Computed values

GaAlB2N4 in Cm, monoclinic | PBE0 | calculated energy band gap 6.10 eV
Y2Sc3GaN6 in C2/m, monoclinic | r2SCAN meta-GGA | calculated energy band gap 0.83 eV
SiGe in Cm, monoclinic | DFT-LDA | calculated energy band gap 0.45 eV; vs experiment: Si0.5Ge0.5 (alloy, amorphous): optical gap 1.45 eV (film, hydrogenated a-Si,Ge:H, about 50 at.% Ge, glow discharge, Tauc plot)
Mg2STe in P3m1, trigonal | HSE06 hybrid DFT | calculated energy band gap 2.32 eV
LiAu in Pm-3m, cubic, in the LiHg lattice | PBE+D3(BJ) | calculated energy band gap 0.00 eV
RbBr in Fm-3m, cubic, in the RbCl lattice | HSE06 hybrid DFT | calculated energy band gap 5.81 eV; vs experiment: unstrained RbBr (rocksalt, Fm-3m): band gap 7.4 eV
NbVN2 in P3m1, +2% uniaxial strain along [1-100], other dimensions held | DFT (PBE) | calculated energy band gap 0.00 eV
Na2SnWO6 in R-3, rhombohedral, +1.5% biaxial strain in (0001), no Poisson relaxation | DFT (PBEsol) | calculated energy band gap 2.68 eV